* PtTiSi2 [Pmn2_1]: SevenNet-l3i5 (machine-learned potential) ΔHf -0.6 eV atom⁻¹